First-principles data

La2O2Se(01-11)/Ca2PI(10-14) interface
functional: r2SCAN+rVV10
ideal work of separation (W_sep): 0.567 J/m^2
shortest interfacial contact distance: 2.26 angstrom
interface dipole potential: -0.181 eV

Y2BiO2(103)/Pb2O3(10-1) interface
functional: r2SCAN+rVV10
remark: this method failed a lab check: work of separation
ideal work of separation (W_sep): 1.93 J/m^2

Si2CN4(100)/PbS(110) interface
functional: r2SCAN+rVV10
ideal work of separation (W_sep): 0.860 J/m^2
shortest interfacial contact distance: 2.18 angstrom
interface dipole potential: 1.27 eV

P-3m1 SnSe2(0001) on Cm ScAl3N4(010) [wurtzite (11-20)]
functional: r2SCAN+rVV10
ideal work of separation (W_sep): 0.419 J/m^2
shortest interfacial contact distance: 2.79 angstrom
interface dipole potential: 0.565 eV

Fd-3m Si(100) on P-4m2 AlInP2(112) [zincblende (110)], fit 4
functional: r2SCAN+rVV10
ideal work of separation (W_sep): 1.47 J/m^2
shortest interfacial contact distance: 2.24 angstrom
interface dipole potential: 0.0947 eV

KI(100)/RbSmS2(0001) interface
functional: r2SCAN+rVV10
ideal work of separation (W_sep): 0.239 J/m^2
shortest interfacial contact distance: 3.03 angstrom
interface dipole potential: 1.50 eV

Ag(111) bonded to TaN-terminated TaN(0001) (ε-TaN structure)
functional: r2SCAN+rVV10
separation work: 1.51 J/m^2
adhesion work (no more than twice the surface energy of the metal): 1.51 J/m^2
contact angle: 77.2 degrees
metal–substrate distance: 2.38 angstrom

Pbca HfO2(010) on P-1 HfZrO4(001) [baddeleyite (001)], fit 2
functional: r2SCAN+rVV10
ideal work of separation (W_sep): 3.25 J/m^2
shortest interfacial contact distance: 2.06 angstrom
interface dipole potential: 0.399 eV

hexagonal BN(0001)/CaMg2Sb2(10-11) interface
functional: r2SCAN+rVV10
ideal work of separation (W_sep): 0.298 J/m^2
shortest interfacial contact distance: 2.90 angstrom
interface dipole potential: -0.574 eV

Li(110)/PtSi(011) interface
functional: r2SCAN+rVV10
ideal work of separation (W_sep): 2.33 J/m^2
shortest interfacial contact distance: 2.48 angstrom
junction contact potential: -1.70 eV

Ga2AsP(100) [zincblende (110)]/BaMg2As2(0001) interface
functional: r2SCAN+rVV10
ideal work of separation (W_sep): 0.888 J/m^2
shortest interfacial contact distance: 2.45 angstrom
interface dipole potential: 1.40 eV

Ni(001) on TaN(10−11) (ε-TaN structure)
functional: r2SCAN+rVV10
separation work: 3.83 J/m^2
adhesion work (no more than twice the surface energy of the metal): 3.83 J/m^2
contact angle: 71.6 degrees
metal–substrate distance: 1.41 angstrom